Computed values

Task: estimate the PBE result for SrTaSbO6 (F-43m).
Answer: conduction-band effective mass 0.35 m_0

Task: estimate the PBE result for aluminum tantalate (P-4m2) (pressure: 4 GPa) (remark: doubtful).
Answer: conduction-band effective mass 0.83 m_0

Q: What does PBEsol give for the cesium hafnium lead chloride Cs4HfPbCl12 (R-3m)?
A: The conduction-band effective mass is 0.83 m_0.

Q: What does PBEsol give for MgNb2O6 (Pbcn) (+1.5% shear strain between [100] and [010]) (remark: doubtful)?
A: The conduction-band effective mass is 3.31 m_0.

Q: What does r²SCAN give for BaPbSr2Hf4O12 (I4/mmm)?
A: The conduction-band effective mass is 0.80 m_0.

Q: What does mBJ give for the magnesium zinc scandium oxide MgZnSc4O8 (F-43m) (keeping the MgZnIn4O8 lattice)?
A: The conduction-band effective mass is 1.29 m_0.

Task: estimate the r²SCAN result for zinc-blende gallium nitride.
Answer: conduction-band effective mass 0.16 m_0
Experimentally, it has an electron mass of 0.15 m_e (zincblende, band edge).

Task: estimate the TPSS result for MgCd2ZnTe4 (Cm).
Answer: conduction-band effective mass 0.11 m_0

Task: estimate the LDA result for the calcium zinc oxide CaZn3O4 (C2/m).
Answer: conduction-band effective mass 0.24 m_0

Q: What does PBEsol+SOC give for a sheet of InAlO3 (on the lattice of GaAlO3)?
A: The conduction-band effective mass is 0.55 m_0.

Task: estimate the PBEsol result for the cesium lithium indium chloride Cs2LiInCl6 (Fm-3m).
Answer: conduction-band effective mass 0.48 m_0

Task: estimate the r²SCAN result for PbAl2HfO6 (R32).
Answer: conduction-band effective mass 0.90 m_0

Task: estimate the PBEsol result for the tantalum vanadium oxide TaVO5 (Cm) (+3% uniaxial strain parallel to [100]) (remark: doubtful).
Answer: conduction-band effective mass 3.48 m_0

Q: What does LAK give for BaSrHfSnO6 (P4/n)?
A: The conduction-band effective mass is 0.39 m_0.

Task: estimate the PBEsol result for the indium niobium sulfide InNbS4 (I-4).
Answer: conduction-band effective mass 0.53 m_0

Task: estimate the revPBE result for the copper indium gallium oxide Cu2InGaO4 (P-3m1) (remark: doubtful: the gap is so narrow that the bands may be inverted).
Answer: conduction-band effective mass 0.44 m_0

Q: What does r2SCAN+D3(BJ) give for Ge5SiN8 (I-4) (+2.4% (001) biaxial strain)?
A: The conduction-band effective mass is 0.26 m_0.

Q: What does PBE give for the gallium aluminum oxide Ga3AlO6 (R3) (under biaxial strain of +2% in the (0001) plane, other dimensions fixed)?
A: The conduction-band effective mass is 0.24 m_0.

Q: What does GFN1-xTB (tight binding) give for WMoS3Se (Cm) (+0.75% (100) biaxial strain) (remark: doubtful: it relaxed to a cell whose proportions differ from the given one's by over 8%)?
A: The conduction-band effective mass is 0.77 m_0.

Q: What does optB86b-vdW give for GaB3N2As2 (Pmm2) (remark: doubtful: the gap is so narrow that the bands may be inverted)?
A: The conduction-band effective mass is 0.47 m_0.

Q: What does GLLB-SC give for ScGe2SbSe5 (P3m1) (remark: doubtful)?
A: The conduction-band effective mass is 0.59 m_0.

Q: What does PBE give for B12PbGe (P4/mmm) (remark: doubtful)?
A: The conduction-band effective mass is 0.29 m_0.

Task: estimate the optB86b-vdW result for Ge2Sc2Te5 (P-3m1).
Answer: conduction-band effective mass 0.53 m_0

Task: estimate the PBEsol result for CaCdC2O6 (R-3).
Answer: conduction-band effective mass 0.85 m_0